Indium incorporated on the germanium sublattice (next to 3 S) in Ge3SSeTe [P3m1] (1 in 12) was studied in PBEsol, where its calculated energy gap between occupied and unoccupied states equals 0.000 eV. Phosphorus incorporated on the selenium sublattice in MoSeTe [P-6m2] (1 in 8) was studied in rVV10, where its calculated energy gap between occupied and unoccupied states equals 0.000 eV. PtPdTe4 [P2_1/c] was studied in HSE06, where its calculated energy gap between occupied and unoccupied states equals 0.035 eV. Within LDA, a neutral missing hydrogen atom (next to 2 Ga) in ordered Al0.5Ga0.5H3 [Imma] (32-atom cell) is found to have a calculated energy gap between occupied and unoccupied states of 0.000 eV. Ge substituting for Si (next to 6 Co, 1 Ir and 6 Si) in IrCo3Si4 [R3] (12.5% Ge) was studied in MS2, where its calculated energy gap between occupied and unoccupied states equals 0.000 eV. A neutral missing phosphorus atom (site 3 of 3) in ordered Ta0.4Nb0.6P [P-6m2] (30-atom cell) was studied in PW91, where its calculated energy gap between occupied and unoccupied states equals 0.000 eV. Silver incorporated on the magnesium sublattice in NiAs-type magnesium sulfide (1 in 18) was studied in mBJ, where its calculated energy gap between occupied and unoccupied states equals 0.000 eV. Bi substituting for Mo in 2H-MoSe2 [P63/mmc] (1 in 8) was studied in vdW-DF-C09, where its calculated energy gap between occupied and unoccupied states equals 0.000 eV. Within PBE, a neutral missing aluminum atom in BiFe2AlO6 [R3] (40-atom cell) (remark: doubtful) is found to have a calculated energy gap between occupied and unoccupied states of 0.000 eV. Within PBE, tin incorporated on the aluminum sublattice in ordered In0.5Al0.5Sb [R3m] (under +0.75% of biaxial strain in the (0001) plane ({111} on the underlying cubic axes), 14.3% Sn) is found to have a calculated energy gap between occupied and unoccupied states of 0.000 eV. Within PBE+D3, a neutral S interstitial in Cu2ZnSnS2Se2 [Fmm2] (32-atom cell) is found to have a calculated energy gap between occupied and unoccupied states of 0.000 eV. Within TASK, a neutral missing carbon atom (4-fold site) in Ga4C3 [R-3m] (28-atom cell) is found to have a calculated energy gap between occupied and unoccupied states of 0.075 eV. A neutral missing tungsten atom (next to 6 S) in ordered WS1.5Se0.5 [R3m] (24-atom cell) was studied in optB88-vdW, where its calculated energy gap between occupied and unoccupied states equals 0.000 eV. Gallium incorporated on the germanium sublattice in chalcopyrite cadmium germanium arsenide (1 in 8) was studied in PBE, where its calculated energy gap between occupied and unoccupied states equals 0.000 eV. A neutral missing sulfur atom (site 2 of 4) in ordered W0.5Mo0.5S2 [R3m] (24-atom cell) was studied in vdW-DF-cx, where its calculated energy gap between occupied and unoccupied states equals 0.078 eV. Within PBEsol+D3(BJ), S substituting for As in CuAu-I ordered InGaAs2 [P-4m2] (1 in 16) is found to have a calculated energy gap between occupied and unoccupied states of 0.000 eV. A neutral missing copper atom in MgCuP [Pnma] (24-atom cell) was studied in PBEsol, where its calculated energy gap between occupied and unoccupied states equals 0.000 eV. Indium incorporated on the tin sublattice in SnMoS4 [P-6m2] (11.1% In) was studied in LDA, where its calculated energy gap between occupied and unoccupied states equals 0.000 eV. Within mBJ, lead incorporated on the phosphorus sublattice (site 3 of 3) in ordered Ta0.25Nb0.75P [C2] (1 in 16) (remark: doubtful) is found to have a calculated energy gap between occupied and unoccupied states of 0.000 eV. A neutral Cu interstitial in chalcopyrite CuGaSe2 [I-42d] (32-atom cell) was studied in PBEsol, where its calculated energy gap between occupied and unoccupied states equals 0.000 eV and its calculated maximum gap around the Fermi energy equals 0.313 eV. Measurements on undoped CuGaSe2 (chalcopyrite, I-42d) find a band gap of 1.7 eV. Sb substituting for Se in SnSSe [P63mc] (under +1.6% of biaxial strain in the (0001) plane (on the ordered crystal's own axes), 25% Sb) was studied in PBEsol+D3, where its calculated energy gap between occupied and unoccupied states equals 0.000 eV. As substituting for S (next to 3 Mo) in W3MoS2Se6 [P3m1] (1 in 6) was studied in r2SCAN, where its calculated energy gap between occupied and unoccupied states equals 0.000 eV. Within GFN1-xTB (tight binding), a neutral F interstitial in W2SSe3 [P-6m2] (36-atom cell) is found to have a calculated energy gap between occupied and unoccupied states of 0.000 eV. Within HSEsol, arsenic incorporated on the selenium sublattice (site 3 of 3) in ordered WSe1.5Te0.5 [P3m1] (16.7% As) is found to have a calculated energy gap between occupied and unoccupied states of 0.000 eV. Within PBEsol, a neutral missing silicon atom in ordered Si0.375Ge0.625 [P-43m] (32-atom cell) is found to have a calculated energy gap between occupied and unoccupied states of 0.000 eV. Al substituting for Pb (next to 2 S and 4 Se) in Pb2SSe [C2/m] (25% Al) was studied in r2SCAN, where its calculated energy gap between occupied and unoccupied states equals 0.000 eV. Within rev-vdW-DF2, tin incorporated on the bismuth sublattice (site 2 of 2) in GeBi2Sb2Te7 [P3m1] (1 in 6) is found to have a calculated energy gap between occupied and unoccupied states of 0.000 eV. ordered In0.5Ga0.5Sb [P3m1] was studied in r²SCAN+rVV10, where its calculated energy gap between occupied and unoccupied states equals 0.000 eV. A neutral missing tellurium atom (site 6 of 6) in SnGe2Sb6S3Te9 [Cm] (42-atom cell) was studied in HSE06, where its calculated energy gap between occupied and unoccupied states equals 0.109 eV. Arsenic incorporated on the selenium sublattice (site 2 of 4) in HfSSe [P3m1] (25% As) was studied in SCAN, where its calculated energy gap between occupied and unoccupied states equals 0.000 eV. Within SCAN, In3P2Sb [P2] is found to have a calculated energy gap between occupied and unoccupied states of 0.151 eV. Ge substituting for N (site 5 of 6) in In2Ga3AlN6 [P3m1] (4.17% Ge) was studied in HSEsol (remark: doubtful: the step to a band edge, which was taken from another method's bands, may not hold here), where its calculated energy gap between occupied and unoccupied states equals 0.000 eV.